Task: estimate the r2SCAN result for a Ga atom (neighbours O at 1.80, 1.85, 1.91 and 1.92 Å; nearest metal Zn at 2.81 Å; 4.33 Å from the defect) at an O vacancy (charge +1; the missing O was bonded to 3 In; nearest metals In at 2.0 Å, In at 2.3 Å, In at 2.4 Å, Ga at 3.3 Å and Ga at 3.7 Å) in underdense amorphous InGaZnO$_{4}$ of density 4.75 g/cm³ (remark: a learned potential made the glass; this form is never the stable one in HSE06).
Answer: s-orbital spin population in the atom's PAW sphere 0.005 electrons, n$_{p}$↑ − n$_{p}$↓ within the atomic PAW sphere 0.008 electrons and d-projected spin population within the atomic PAW sphere 0.002 electrons

Task: estimate the r2SCAN result for an O atom (neighbours Ga at 1.85 Å (which has 4 O), Ga at 1.86 Å (5 O), Ga at 1.96 Å (4 O); 2.92 Å from the defect) at an O vacancy (charge +1; the missing O was bonded to 2 Ga and 1 Zn; nearest metals Ga at 1.8 Å, Ga at 1.9 Å, Zn at 2.6 Å, Ga at 3.5 Å and Ga at 3.8 Å) in a-Ga-Zn-O (cation ratio Ga:Zn = 1:1) (remark: a learned potential made the glass; this form is never the stable one in HSE06).
Answer: s-orbital spin population in the atom's PAW sphere 0.004 electrons and n$_{p}$↑ − n$_{p}$↓ within the atomic PAW sphere 0.050 electrons

Q: What does r2SCAN give for a Zn atom (neighbours O at 1.92, 1.96 and 1.98 Å; H at 1.70 Å; nearest metal Ga at 2.88 Å; 1.7 Å from the defect) at an O vacancy holding one H (charge 0; as H on metal; the missing O was bonded to 1 In, 1 Ga and 1 Zn; nearest metals Ga at 1.7 Å, In at 1.8 Å, Zn at 2.1 Å, Ga at 3.5 Å and Zn at 3.6 Å) in amorphous In-Ga-Zn-O (In:Ga:Zn = 1:4:1) (remark: a learned potential made the glass; it may ionize in a larger cell; this form is never the stable one in HSE06)?
A: The s-orbital spin population in the atom's PAW sphere is 0.023 electrons, the n$_{p}$↑ − n$_{p}$↓ within the atomic PAW sphere is 0.030 electrons and the d-projected spin population within the atomic PAW sphere is 0.010 electrons.

Task: estimate the LAK on r2SCAN geometries result for an In atom (neighbours O at 2.10, 2.11, 2.17, 2.22, 2.24 and 2.39 Å; nearest metal Ga at 2.88 Å; 4.55 Å from the defect) at an O vacancy (charge +1; the missing O was bonded to 1 In and 2 Ga; nearest metals Ga at 2.1 Å, In at 2.1 Å, Ga at 2.6 Å, Ga at 2.9 Å and Ga at 3.4 Å) in a-In-Ga-O (cation ratio In:Ga = 1:5) (remark: a learned potential made the glass; it may ionize in a larger cell; this form is never the stable one in HSE06).
Answer: s-orbital spin population in the atom's PAW sphere 0.006 electrons, n$_{p}$↑ − n$_{p}$↓ within the atomic PAW sphere 0.000 electrons and d-projected spin population within the atomic PAW sphere 0.000 electrons

Task: estimate the r2SCAN result for a Ga atom (neighbours O at 1.81, 1.82 and 1.83 Å; nearest metal Ga at 2.71 Å; 1.75 Å from the defect) at an O vacancy (charge +1; the missing O was bonded to 1 In and 2 Ga; nearest metals Ga at 1.7 Å, Ga at 1.7 Å, In at 2.6 Å, In at 3.6 Å and In at 3.9 Å) in a-In-Ga-O (cation ratio In:Ga = 1:1) (remark: a learned potential made the glass; this form is never the stable one in HSE06).
Answer: s-orbital spin population in the atom's PAW sphere 0.032 electrons, n$_{p}$↑ − n$_{p}$↓ within the atomic PAW sphere 0.071 electrons and d-projected spin population within the atomic PAW sphere 0.017 electrons

Task: estimate the HSE06 on r2SCAN geometries result for an H atom (neighbours Zn at 1.73 Å (which has 3 O), Zn at 1.96 Å (4 O); nearest O at 2.28 and 2.52 Å) at interstitial H (charge 0; as H on metal; nearest metals Zn at 1.7 Å, Zn at 2.0 Å, Ga at 2.6 Å, Ga at 3.3 Å and In at 3.3 Å) in amorphous In-Ga-Zn-O (In:Ga:Zn = 1:1:2) (remark: a learned potential made the glass; the structure isn't a minimum in HSE06; this form is never the stable one in HSE06).
Answer: s-orbital spin population in the atom's PAW sphere 0.213 electrons

Q: What does LAK on r2SCAN geometries give for a Zn atom (neighbours O at 1.93, 2.07, 2.10 and 2.20 Å; nearest metal Ga at 2.86 Å; 1.91 Å from the defect) at an O vacancy (charge +1; the missing O was bonded to 2 Ga and 1 Zn; nearest metals Ga at 1.7 Å, Zn at 1.9 Å, Zn at 2.5 Å, Ga at 3.2 Å and Zn at 3.6 Å) in a-Ga-Zn-O (cation ratio Ga:Zn = 1:2) (remark: a learned potential made the glass; this form is never the stable one in HSE06)?
A: The s-orbital spin population in the atom's PAW sphere is 0.020 electrons, the n$_{p}$↑ − n$_{p}$↓ within the atomic PAW sphere is 0.030 electrons and the d-projected spin population within the atomic PAW sphere is 0.017 electrons.

Q: What does r2SCAN give for a Ga atom (neighbours O at 1.83, 1.92, 1.92 and 2.12 Å; nearest metal In at 2.94 Å; 1.5 Å from the defect) at an O vacancy (charge +1; the missing O was bonded to 2 Ga and 1 Zn; nearest metals Ga at 1.5 Å, Ga at 1.6 Å, Zn at 3.0 Å, Zn at 3.1 Å and Zn at 3.5 Å) in amorphous In-Ga-Zn-O (In:Ga:Zn = 1:3:6) (remark: a learned potential made the glass; this form is never the stable one in HSE06)?
A: The s-orbital spin population in the atom's PAW sphere is 0.033 electrons, the n$_{p}$↑ − n$_{p}$↓ within the atomic PAW sphere is 0.033 electrons and the d-projected spin population within the atomic PAW sphere is 0.011 electrons.

Task: estimate the HSE06 on r2SCAN geometries result for an O atom (neighbours Ga at 1.92 Å (which has 5 O), Zn at 1.94 Å (5 O), In at 2.28 Å (5 O), In at 2.29 Å (5 O); 2.97 Å from the defect) at an O vacancy (charge +1; the missing O was bonded to 3 In; nearest metals In at 2.0 Å, In at 2.2 Å, In at 2.8 Å, Ga at 3.3 Å and Ga at 3.9 Å) in amorphous In-Ga-Zn-O (In:Ga:Zn = 1:2:1) (remark: a learned potential made the glass; this form is never the stable one in HSE06).
Answer: s-orbital spin population in the atom's PAW sphere 0.011 electrons and n$_{p}$↑ − n$_{p}$↓ within the atomic PAW sphere 0.079 electrons

Task: estimate the r2SCAN result for a Ga atom (neighbours O at 1.83, 1.84, 1.85 and 1.87 Å; nearest metal Ga at 3.03 Å; 4.59 Å from the defect) at an O vacancy (charge +1; the missing O was bonded to 3 Ga; nearest metals Ga at 1.9 Å, Ga at 2.2 Å, Ga at 2.3 Å, Ga at 3.3 Å and Ga at 3.4 Å) in Ga$_{2}$O$_{3}$ in the amorphous phase (remark: a learned potential made the glass; this form is never the stable one in HSE06).
Answer: s-orbital spin population in the atom's PAW sphere 0.003 electrons, n$_{p}$↑ − n$_{p}$↓ within the atomic PAW sphere 0.003 electrons and d-projected spin population within the atomic PAW sphere 0.002 electrons

Q: What does LAK on r2SCAN geometries give for a Zn atom (neighbours O at 1.90, 1.94, 1.95 and 2.07 Å; nearest metal In at 2.97 Å; 4.34 Å from the defect) at interstitial H (charge 0; as H on metal; nearest metals Zn at 1.7 Å, In at 2.1 Å, Zn at 3.0 Å, Zn at 3.3 Å and In at 3.4 Å) in a-In-Zn-O (cation ratio In:Zn = 2:1) (remark: a learned potential made the glass; the structure isn't a minimum in HSE06; this form is never the stable one in HSE06)?
A: The s-orbital spin population in the atom's PAW sphere is 0.000 electrons, the n$_{p}$↑ − n$_{p}$↓ within the atomic PAW sphere is 0.008 electrons and the d-projected spin population within the atomic PAW sphere is 0.017 electrons.

Q: What does r2SCAN give for an H atom (neighbours Zn at 1.76 Å (which has 4 O), Zn at 1.83 Å (4 O); nearest O at 2.39 and 2.43 Å) with the most spin in its sphere at interstitial H (charge 0; as H on metal; nearest metals Zn at 1.8 Å, Zn at 1.8 Å, In at 2.9 Å, In at 3.0 Å and Zn at 3.2 Å) in a-In-Zn-O (cation ratio In:Zn = 1:1) (remark: a learned potential made the glass; the structure isn't a minimum in HSE06; this form is never the stable one in HSE06)?
A: The s-orbital spin population in the atom's PAW sphere is 0.190 electrons.